{"compound": "NaAg3Br3I", "space_group": "P4/mmm", "method": "r²SCAN", "remark": "doubtful: the cell and its end members may not have kept one structure", "energy of mixing from Na4Br3I and Ag4Br3I in the Pm-3m structure [meV/atom]": 9.445}
{"compound": "Na3AgBr3I", "space_group": "Pm-3m", "method": "PBE0", "remark": "doubtful: the cell and its end members may not have kept one structure", "energy of mixing from Na4Br3I and Ag4Br3I in the Pm-3m structure [meV/atom]": 21.39}